Simulation summary

compound & case & method & remark & result \\
\hline
α-In2Se3-type monolayer of Ga2Se3 at the transition state of uniform reversal with its dipole like the polar form's & the polar form is taken with its fourfold metal below and sixfold above, in an applied vertical field D/ε0, positive upward, atoms held fixed & r2SCAN+rVV10 & not checked against measurements & energy relative to the polar phase under an electric field of -2 V/nm 51.85 meV per 5-atom cell; energy relative to the polar phase under an electric field of -1 V/nm 47.00 meV per 5-atom cell; energy relative to the polar phase under an electric field of -0.4 V/nm 44.07 meV per 5-atom cell; energy relative to the polar phase under an electric field of 0 V/nm 42.11 meV per 5-atom cell; energy relative to the polar phase under an electric field of 0.4 V/nm 40.15 meV per 5-atom cell; energy relative to the polar phase under an electric field of 1 V/nm 37.19 meV per 5-atom cell \\
originally adsorbate-free amorphous Al$_2$O$_3$ following an uptake of 14.4 HCl per nm² & periodic surface cell, 1.11 nm² in area & rev-vdW-DF2//r2SCAN+rVV10 & a rebuilt layer, which a real surface needn't reach; one patch of a glass that a learned potential made & modification-induced vacuum level shift, measured against the potential deep inside the slab 0.35 eV \\
gas-phase reaction [BiF3]2 → 2 BiF3 & - & a collision-limit estimate on ωB97M(2)//PBE0-D3(BJ) & not checked against measurements & upper-bound log10 k(p→∞) at 200 °C, with k in s⁻¹ 9.0; upper-bound log10 k(p→∞) at 300 °C, with k in s⁻¹ 10.6; upper-bound log10 k(p→∞) at 400 °C, with k in s⁻¹ 11.6 \\
coincidence interface of tetragonal MoSi2(110) with TiN(001) & 6:12 coincidence cell, rotation angle 1.7°, TiN strained by 2.7% and -3.8% & DFT-PBEsol & the same calculation in r2SCAN missed its lab check; an idealized interface; the partner is strained, as a thick film wouldn't be & work of adhesion 1.33 J m⁻² \\